DFT results

GdAu2In [Fm-3m], (110) surface, 4.9 Å film | DFT-r2SCAN | near-Fermi-level density of states (DOS, window half-width ≈ 0.2 eV) 0.566 states/eV per atom | highest spin moment of any atom 6.837 μB
ZnP2(010) slab [Pna21, No. 33], 7.6 Å film | PET-MAD-S 1.6 (machine-learned potential) | surface formation energy 1.2 J/m2